Calculated properties

Ba2ZrTiO6 [Fm-3m] by MACE-MPA-0 (machine-learned potential) -> energy difference ΔE with respect to the P4/mmm phase -17.45 meV atom⁻¹